PBEsol predicts that the band of the O-H stretch of OH bonded to Si (one mode per cell) at the reacting site after the step O-H* + Hf(OiPr)4 → O-Hf(OiPr)3* + iPrOH on low-cristobalite SiO2(101) (single-silanol coverage: 4.9 nm⁻²) (cell area 1.6 nm²) (remark: such values missed their lab check in r2SCAN+rVV10; another conformer than in r2SCAN+rVV10; the product may have lower forms) has a harmonic wavenumber of 3640 cm-1.